Calculated properties

Compound	Case	Method	Remark	net Rh growth per cycle at 200 °C [atoms/nm²]	net Rh growth per cycle at 300 °C [atoms/nm²]	net Rh growth per cycle at 400 °C [atoms/nm²]
thermal atomic layer deposition of Rh on Rh(111) using Rh(CH2CHCH2)3, HI and H2, pulsed in that order	doses: 10 Pa for 2 s then 100 Pa for 10 s then 100 Pa for 10 s, with 5 s purges	a mean-field microkinetic model on optB88-vdW//rev-vdW-DF2 (worse than guessing on published processes)	this model missed its lab check; the precursor already loosens a ligand as it lands; the model has no sink for the precursor's carbon, so any that stays limits growth; self-limited growth	1.1	0.98	0.55